Calculated properties

compound & system & functional & remark & classical barrier for hole capture at charge state +1 (configuration-coordinate diagram) [eV] & Marcus-theory energy barrier to hole capture, initial charge +1 [eV] \\
\hline
monoclinic HfO2 & C_i defect, overall spin moment 0 μB when the defect charge is +2, 1 μB when it is +1 & HISS & the host also self-traps holes; such barriers missed their lab check, and real ones can be far lower & 0.78 & 0.96 \\